HSE gives Fe on Hf's site in HfZrO4 (Pc) (polar orthorhombic phase, Hf and Zr in alternate (001) planes, charge 0, spin 3, about C1 symmetry, nucleus: Fe with 6 O at 2.03 to 2.09 Å, part of the defect and with the most spin) (remark: a lower, rearranged state exists) an atomic spin population (Voronoi partitioning) of 4.300 electrons, a N_s↑ − N_s↓ in the atom's PAW sphere of 0.011 electrons, a site-projected net spin of p character (PAW sphere) of 0.015 electrons and an atomic d spin population ρ_d (PAW sphere) of 4.226 electrons.
rev-vdW-DF2 predicts that CHCHCHCHCH(ads) → CHCHCHCHC(ads) + H(ads) on the Ru(10-11) surface (remark: not checked against measurements) has a surface reaction energy ΔE, each adsorbate in its own cell of -0.70 eV.
PBEsol ΔSCF on r2SCAN+rVV10 geometries gives a C atom (in C3H5O2; bonded to 2 H and 2 C) of reacted EtCOOH (split into C3H5O2 (on Zr) and H (on O)) on hydroxylated m-ZrO2(-111) slab with 4.5 bridge-bonded OH per nm² of surface (θ = 0.75 nm⁻²) (remark: its lab check passed, but had no case like this; other products may be lower) an E_B(C 1s) (adsorbate-free surface E_vac = 0, calibrated to one experimental line) of 289.87 eV.
ωB97M-V//ωB97X-D3(BJ) gives gaseous ZrCl4(C2H4) (name: tetrachloro(ethylene)zirconium) a C 2p character of the orbital vacated on vertical ionization of 54 %, a Cl 3p character of the orbital vacated on vertical ionization of 43 % and a root-mean-square radius of the orbital emptied on vertical ionisation of 2.3 Å.